We ran LDA on PdMn7 (space group Fm-3m) and found that its calculated energy band gap is 0.00 eV. We ran LDA on Ag2CdPbS2Se2 (space group Fmm2) (sheared by +1.2% between the [100] and [010] axes) and found that its calculated energy band gap is 0.00 eV. We ran HSE06 on CdAl2Se3Te (space group P1) and found that its calculated energy band gap is 2.70 eV. We ran HISS on Zr4V3CrGe4 (space group C2/m) (under 10 GPa pressure) and found that its calculated energy band gap is 0.00 eV.